Computed values

When Cu2As (space group Fm-3m) is calculated with a learned potential, quasi-harmonic to first order, on a structure that the potential relaxed and DFT didn't, the axial thermal expansivity (1/c)(dc/dT) at 300 K from an ML potential is 15.6 ×10⁻⁶ K⁻¹.

We ran DFT-PBEsol on Ba1 Cd1 P1 Sb1 (space group P4/nmm) (wavelength: 633, thickness: 10) and found that its smallest principal value of ħω_p is 0.47 eV, its reflectivity R(λ = 633 nm) is 33 %, its −ε_1/ε_2 at 633 nm is 0.00, its L* colour parameter is 66, its colour coordinate a* is -1 and its CIELAB b* is -6.